| Crystal | Space group | System | experimental value | Functional | Remark | Work function [eV] |
|---|---|---|---|---|---|---|
| W(110), with half a layer of O in threefold hollows (2×1) | - | - | - | r2SCAN+rVV10 | - | 5.13 |
| one layer of pseudomorphic Pd on Cu(100) | - | - | - | RPBE | the added element's arrangement is assumed | 4.90 |
| AlCu | C2/m | (201) surface, outer planes as cut: AlCu/Al/Al/Al2Cu at depths of 0.0/0.1/0.8/1.6 Å, axes: 12.1 × 4.1 × 6.9 Å | - | r2SCAN+rVV10//rev-vdW-DF2 | not checked against measurements | 4.65 |
| Ir | Fm3̄m | (310) surface, 15.8 Å slab with stepped termination, surface cell a = 7.19 Å, b = 7.19 Å, γ = 115° | Ir (fcc, Fm-3m): work function = 5.27 eV (298 K) | r²SCAN | - | 5.28 |